First-principles data

HSE06 on r2SCAN geometries run on InGaZnO4 quenched into the amorphous state at 270 K ps⁻¹, O atom (bonded to 3 In and 1 Zn; 3.67 Å from the defect) at interstitial H (charge +1; as a hydroxyl; nearest metals In at 2.6 Å, In at 2.7 Å, In at 2.8 Å, Ga at 2.8 Å and Zn at 2.9 Å) (remark: such values missed their lab check; a learned potential made the glass; includes a lasting rearrangement of the glass) finished: ¹⁷O quadrupolar coupling constant C_Q = 1.56 MHz